transition-state theory on HSE06-D3(BJ)//r²SCAN+rVV10 run on hydroxylated m-ZrO₂(-111) surface (4.5 bridging OH/nm²), reaction [C4H8O]H* + HfCl4 → [C4H8O]HfCl3* + HCl at a full inhibitor layer of butanal (bound by butanal + H* → C4H9O*; 3.0 per nm²), 1.33 nm² supercell, gas pressure 10 Pa (remark: not checked against measurements; an unconfirmed saddle; with estimated vibrations) finished: Arrhenius parameter E_a for the rate constant from the adsorbed state at 250 °C = 0.31 eV, decadic logarithm of the rate coefficient in s⁻¹ for reaction out of the adsorbed state at 250 °C = 10.1, lg of the reactive collision probability at the surface at 250 °C = 0.0